Computed values

[PBEsol] Mn2AuGe (P4/mmm): formation energy per atom = 0.05 eV/atom
[PBEsol] Ba2Sb (I4/mmm): volume per atom = 40.9 Å3/atom
[r2SCAN+SOC] Nb2MoAu (Fm-3m): density of electronic states g(E) within roughly 0.2 eV on either side of the Fermi level = 0.892 states/eV per atom, average Fermi velocity = 3.494 10⁵ m/s
[PET-MAD-S 1.6+D3(BJ) (machine-learned potential)] AgGa3As2Se2 (P-4m2): lowest ω_opt(Γ) (< 0 if imaginary) = 35.94 cm^-1
[r2SCAN+rVV10] ZrTi2SSe5 (P3m1): lowest ω_opt(Γ) (< 0 if imaginary) = 23.90 cm^-1
[PET-OMat-S (machine-learned potential)] Hf3ZrV4Ge4 (I4mm): B0 = 152 GPa
[r2SCAN] LaAuZn2Si (Imm2): formation energy per atom = -0.60 eV/atom
[r2SCAN+rVV10] Sn2CdO2Cl2 (C2/m), in the unit cell of Sn2ZnO2Cl2: calculated lowest direct band-gap energy E_dir = 2.538 eV
[AM05+SOC] LaMn2Si2 (I4/mmm): calculated Eg = 0.00 eV
[HSE06+BSE] cesium aluminate (I-42d), in the unit cell of RbAlO2: BSE refractive index at 589 nm = 1.866
[PBEsol] In5As4Sb (I-4m2): formation energy per atom = -0.16 eV/atom
[HSE06] SiGe2 (Imm2): volume per atom = 21.9 Å3/atom
[LDA] La2Ag3Ga (Cm) (remark: doubtful: it includes the strain energy of another functional's geometry): formation energy per atom = -0.39 eV/atom
[PBEsol] Cs2NaLiMn2Te4 (C222) (remark: not the ground state): harmonic mean of the directional hole effective masses = 0.445 mₑ, isotropic shear modulus μ (Hill approximation) = 11.57 GPa, modulus of elasticity (Hill average) = 29.05 GPa, highest Gamma-point phonon wavenumber of the calculated cell = 342.5 cm^-1, largest local spin magnetic moment μ_spin = 4.402 Bohr magnetons, mixing enthalpy with respect to I-4m2 CsLiMnTe2 and I-4m2 CsNaMnTe2 = -3.677 meV/atom
[BEEF-vdW] LaGa6Al (P4/mmm): formation energy per atom = -0.30 eV/atom
[LDA] L12 AgCu3 (Pm-3m): formation energy per atom = 0.09 eV/atom
[r2SCAN] InGaAlBSb4 (I-4): lowest ω_opt(Γ) (< 0 if imaginary) = 63.99 cm^-1
[LAK] Pt2PdGa (P4/mmm): formation energy per atom = -0.44 eV/atom
[r2SCAN] MoW3 (Immm), -1% biaxial strain in the (010) plane (remark: without LO-TO splitting): top zone-centre optical mode = 264 cm^-1
[PBEsol] BaCaBiSbO6 (R3): lowest ω_opt(Γ) (< 0 if imaginary) = 95.87 cm^-1, mean electronic dielectric constant ε∞ = 5.301, long-wavelength index of refraction (isotropic average) = 2.302, refractive index difference ne − no = -0.101
[HSE06] Mg5ZnS2Te4 (P3m1): calculated Eg = 2.50 eV
[r2SCAN] Pt2B (P63/mmc), +1.5% biaxial strain in the (0001) plane (remark: without LO-TO splitting): top zone-centre optical mode = 479 cm^-1
[B1WC] SiSSe (Ima2): calculated Eg = 3.54 eV
[HISS] titanium nitride (P-62m), in the unit cell of TiO (remark: without LO-TO splitting): top zone-centre optical mode = 824 cm^-1
[LDA] CaGe2AsP (P2/m): highest Gamma-point phonon wavenumber of the calculated cell = 288.6 cm^-1, mixing enthalpy with respect to R-3m CaGe2P2 and R-3m CaGe2As2 = 3.835 meV/atom
[r2SCAN] Li2Hg2PSb (R3m): formation energy per atom = -0.31 eV/atom
[LDA] AgBi3O6 (P2/m): electron effective mass m* = 1.97 mₑ
[r2SCAN] Ta5Cu (Cmmm) (remark: without LO-TO splitting): top zone-centre optical mode = 185 cm^-1
[MACE-MPA-0 (machine-learned potential)] HfSn2 (Cmcm): lowest ω_opt(Γ) (< 0 if imaginary) = 62.33 cm^-1
[HSE06] SrAg4 (I4/mmm): volume per atom = 23.1 Å3/atom
[PBEsol] MgTaZn (P4/nmm) (remark: without LO-TO splitting): top zone-centre optical mode = 239 cm^-1
[PBEsol] V2MoAu (P4/mmm), in the unit cell of Ti2MoAu: ρ0λ within the basal plane = 8.560 10⁻¹⁶ Ω m², c-axis resistivity–mean free path product = 8.464 10⁻¹⁶ Ω m²